ωB97X-D3(BJ) gives gaseous SnFI3 (name: fluorotriiodotin) a Sn-F internuclear distance of 1.910 Å, a r(Sn-I) (center to ligand) of 2.603 Å, a F-Sn-I bond angle of 106 deg and an I–Sn–I valence angle of 113 deg. ωB97X-D3(BJ) predicts that gaseous SnFBr3 (name: tribromofluorotin) has a Sn-F internuclear distance of 1.899 Å, a r(Sn-Br) (center to ligand) of 2.412 Å, a Br–Sn–Br valence angle of 112 deg and a Br-Sn-F bond angle of 107 deg.